formula & symmetry & case & theory & remark & result \\
\hline
rutile tin(IV) oxide & P4$_2$/mnm & Ga-Nb pair (Ga$_{Sn}$–Nb$_{Sn}$), charge +1, spin 1/2, about Cs symmetry, nucleus: Nb with 6 O at 1.86 to 2.09 Å, part of the defect, 4.81 Å from the atom with the most spin & DD-PBE0 on HSE06 geometries & - & net spin on the atom (in its Voronoi cell) 0.000 electrons \\
ferroelectric orthorhombic hafnium dioxide & - & Ta-Zr pair (Ta$_{Hf}$–Zr$_{Hf}$), charge -1, spin 1, about C1 symmetry, nucleus: Zr with 7 O at 2.06 to 2.32 Å, part of the defect, 3.34 Å from the atom with the most spin & HSE06 & the electron may be partly the host's own & net spin on the atom (in its Voronoi cell) 0.053 electrons; net s spin on the atom (in its PAW sphere) 0.004 electrons; net d spin on the atom (in its PAW sphere) 0.039 electrons; net f spin on the atom (in its PAW sphere) 0.001 electrons \\
hexagonal lanthanum(III) oxide & P$\bar{3}$m1 & N-Y pair (N$_{O}$–Y$_{La}$), charge 0, spin 1/2, on the O site with 6 La at a mean 2.73 Å, about Cs symmetry, nucleus: La with 6 O at 2.36 to 2.76 Å and 1 N at 2.77 Å, 2.77 Å from the atom with the most spin, mean of 2 alike & PBEsol on HSE06 geometries & - & net spin on the atom (in its Voronoi cell) 0.010 electrons \\
gallium monophosphide & - & Cu-for-Ga substitution, charge 0, spin 1, about C3v symmetry, nucleus: Ga with 4 P at 2.34 to 2.37 Å, 3.8 Å from the atom with the most spin, mean of 3 alike & DD-PBE0 on HSE06 geometries & sensitive to the k-mesh & net spin on the atom (in its Voronoi cell) 0.011 electrons \\
β-trisilicon tetranitride & - & Y-for-Si substitution, charge -2, spin 1/2, about Cs symmetry, nucleus: Si with 4 N at 1.72 to 1.73 Å, 7.54 Å from the atom with the most spin & r2SCAN on HSE06 geometries & this charge is never the stable one & net spin on the atom (in its Voronoi cell) 0.004 electrons \\
diamond cubic Si & Fd-3m & Au on Si's site next to interstitial Cr, charge -1, spin 2, about Cs symmetry, nucleus: Si with 4 Si at 2.31 to 2.36 Å, 4.8 Å from the atom with the most spin, mean of 2 alike & DD-PBE0 on HSE06 geometries & sensitive to the k-mesh & net spin on the atom (in its Voronoi cell) 0.019 electrons \\
4H-carborundum & P6$_3$mc & B-Ga pair (B$_{Si}$–Ga$_{Si}$), 4H polytype, charge -1, spin 1/2, on the hexagonal site of Si and the hexagonal site of Si, about C1 symmetry, nucleus: Si with 4 C at 1.89 to 1.90 Å, 1.89 Å from the atom with the most spin & HSE06 & - & net spin on the atom (in its Voronoi cell) 0.007 electrons; net s spin on the atom (in its PAW sphere) -0.003 electrons; net p spin on the atom (in its PAW sphere) -0.002 electrons; net d spin on the atom (in its PAW sphere) 0.009 electrons \\
aluminium nitride & - & Ta-for-Al substitution, charge +1, spin 1/2, about Cs symmetry, nucleus: Al with 4 N at 1.86 to 1.90 Å, 3.2 Å from the atom with the most spin, mean of 2 alike & DD-PBE0 on HSE06 geometries & - & net spin on the atom (in its Voronoi cell) 0.008 electrons \\
diamond-cubic Ge & Fd-3m & Cd on Ge's site, at the measured lattice, charge -1, spin 1/2, about Cs symmetry, nucleus: Ge with 3 Ge at 2.42 to 2.43 Å and 1 Cd at 2.51 Å, 4.15 Å from the atom with the most spin & r2SCAN on HSE06 geometries & probably depends on the cell's size; sensitive to the k-mesh & net spin on the atom (in its Voronoi cell) 0.004 electrons \\
gallium monoarsenide & - & Te-vacancy pair (Te$_{As}$–V$_{Ga}$), charge 0, spin 1, about C3v symmetry, nucleus: Ga with 4 As at 2.45 to 2.46 Å, 4.82 Å from the atom with the most spin, mean of 6 alike & HSE06 & the ground state is unsure; probably depends on the cell's size & net spin on the atom (in its Voronoi cell) -0.001 electrons; net s spin on the atom (in its PAW sphere) -0.001 electrons; net p spin on the atom (in its PAW sphere) -0.002 electrons; net d spin on the atom (in its PAW sphere) 0.001 electrons \\
baddeleyite (zirconium oxide) & - & Os-for-Zr substitution, charge -3, spin 1/2, about C1 symmetry, nucleus: Zr with 7 O at 2.05 to 2.36 Å, 3.65 Å from the atom with the most spin & HSE06 & this charge is never the stable one & net spin on the atom (in its Voronoi cell) 0.005 electrons; net s spin on the atom (in its PAW sphere) 0.001 electrons; net d spin on the atom (in its PAW sphere) 0.004 electrons \\
bixbyite indium sesquioxide & Ia$\bar{3}$ & Hf-F pair (Hf$_{In}$–F$_{i}$), charge +1, spin 1/2, on the In site with 6 O at a mean 2.19 Å, about C1 symmetry, nucleus: Hf with 1 F at 2.07 Å and 6 O at 2.07 to 2.17 Å, part of the defect, 2.12 Å from the atom with the most spin & PBEsol on HSE06 geometries & a lower, rearranged state exists & net spin on the atom (in its Voronoi cell) -0.010 electrons \\
gallium mononitride & - & Al-Zn pair (Al$_{Ga}$–Zn$_{Ga}$), charge 0, spin 1/2, about C1 symmetry, nucleus: Ga with 4 N at 1.95 Å, 5.04 Å from the atom with the most spin & HSE06 & - & net spin on the atom (in its Voronoi cell) 0.002 electrons; net s spin on the atom (in its PAW sphere) -0.001 electrons; net p spin on the atom (in its PAW sphere) 0.003 electrons; net d spin on the atom (in its PAW sphere) 0.002 electrons \\
hafnium zirconate & Pc & F-Y pair (F$_{O}$–Y$_{Zr}$), polar orthorhombic phase, Hf and Zr in alternate (001) planes, charge -1, spin 1/2, on the O site with 1 Hf and 2 Zr at a mean 2.11 Å, about C1 symmetry, nucleus: Y with 7 O at 2.14 to 3.05 Å and 1 F at 2.34 Å, part of the defect, 4.01 Å from the atom with the most spin & HSE06 & this charge is never the stable one & net spin on the atom (in its Voronoi cell) 0.000 electrons \\
hafnium(IV) silicate & I4$_1$/amd & Mn-for-Hf substitution, charge -1, spin 2, about C2v symmetry, nucleus: Hf with 8 O at 2.01 to 2.28 Å, 3.64 Å from the atom with the most spin, mean of 2 alike & HSE06 & - & net spin on the atom (in its Voronoi cell) 0.003 electrons; net d spin on the atom (in its PAW sphere) 0.003 electrons \\
cubic Y2O3 & Ia-3 & F on O's site next to a vacancy of O, charge 0, spin 1/2, about C1 symmetry, nucleus: Y with 5 O at 2.21 to 2.36 Å, 3.88 Å from the atom with the most spin & PBEsol on HSE06 geometries & - & net spin on the atom (in its Voronoi cell) 0.064 electrons \\
zinc-blende GeSi & - & Pt-for-Si substitution, an ordered alloy, charge +1, spin 1/2, about C3v symmetry, nucleus: Si with 4 Ge at 2.40 Å, 7.92 Å from the atom with the most spin, mean of 3 alike & r2SCAN on HSE06 geometries & sensitive to the k-mesh & net spin on the atom (in its Voronoi cell) 0.009 electrons \\
β-Ga2O3 & C2/m & C on O's site next to Fe on Ga's site, charge +3, spin 2, on the Ga site with 6 O at a mean 2.00 Å and the O site with 3 Ga at a mean 1.87 Å, about Cs symmetry, nucleus: Fe with 3 O at 1.97 to 2.15 Å and 1 C at 2.49 Å, part of the defect and with the most spin & DD-PBE0 on HSE06 geometries & - & net spin on the atom (in its Voronoi cell) 3.680 electrons \\
zinc-blende InP & F-43m & Se on P's site next to a vacancy of In, charge -1, spin 1/2, about Cs symmetry, nucleus: Se with 3 In at 2.64 to 2.66 Å, part of the defect, 4.17 Å from the atom with the most spin & DD-PBE0 on HSE06 geometries & - & net spin on the atom (in its Voronoi cell) 0.005 electrons \\
C & Fd-3m & Ag on C's site, charge +1, spin 1, about C3v symmetry, nucleus: Ag with 12 C at 1.89 to 2.59 Å, part of the defect, 1.89 Å from the atom with the most spin & DD-PBE0 on HSE06 geometries & - & net spin on the atom (in its Voronoi cell) 0.308 electrons \\
sinoite (disilicon dinitride oxide) & - & P-P pair (P$_{Si}$–P$_{Si}$), charge -1, spin 1/2, about C1 symmetry, nucleus: Si with 1 O at 1.62 Å and 3 N at 1.71 to 1.74 Å, 2.63 Å from the atom with the most spin & DD-PBE0 on HSE06 geometries & this charge is never the stable one & net spin on the atom (in its Voronoi cell) 0.017 electrons \\
α-quartz silicon(IV) oxide & P3$_2$21 & B-K pair (B$_{Si}$–K$_{i}$), charge +1, spin 1/2, about C1 symmetry, nucleus: Si with 4 O at 1.59 to 1.65 Å, 1.65 Å from the atom with the most spin & DD-PBE0 on HSE06 geometries & - & net spin on the atom (in its Voronoi cell) -0.004 electrons \\
ZrSiO4 & I41/amd & F on O's site next to a vacancy of O, charge -2, spin 1/2, about Cs symmetry, nucleus: Zr with 6 O at 2.11 to 2.33 Å and 1 F at 2.26 Å, 3.38 Å from the atom with the most spin & DD-PBE0 on HSE06 geometries & - & net spin on the atom (in its Voronoi cell) 0.020 electrons \\
sapphire (aluminium oxide) & - & Mn-for-Al substitution, charge 0, spin 2, about C1 symmetry, nucleus: Mn with 6 O at 1.88 to 2.08 Å, part of the defect and with the most spin & PBEsol on HSE06 geometries & - & net spin on the atom (in its Voronoi cell) 3.585 electrons \\